First-principles data

formula & symmetry & method & E$_f$ [eV atom⁻¹] \\
\hline
Ag$_2$Zn$_3$Al$_3$ & C2/m, No. 12 & r2SCAN meta-GGA & 0.04 \\
Rh$_5$Cu$_5$B$_2$ & F$\bar{4}$3m, No. 216 & r2SCAN meta-GGA & -0.17 \\
LuNi$_2$ Laves phase & - & r2SCAN meta-GGA & -0.46 \\
Cs2PSe5 & P-1 & r2SCAN+rVV10 & -0.78 \\
Rh$_2$CrGa & P4/mmm, No. 123 & r2SCAN meta-GGA & -0.48 \\
KPuSnTe3 & P21/m & r2SCAN+rVV10 & -1.03 \\
CaAg2RhF8 & P2/m & r2SCAN meta-GGA & -2.18 \\
TiNi$_4$Pd & F$\bar{4}$3m, No. 216 & r2SCAN meta-GGA & -0.31 \\
CsCdInF$_6$ & Imma, No. 74 & r2SCAN meta-GGA & -2.77 \\
C$_{15}$H$_{13}$FN$_2$S & P$\bar{1}$, No. 2 & r2SCAN+rVV10 & -0.08 \\
Sc$_2$W$_4$Al$_3$C$_3$ i-MAX phase & C2/c, No. 15 & r2SCAN meta-GGA & -0.38 \\
Pt3Zn7 & C2/m & r2SCAN meta-GGA & -0.44 \\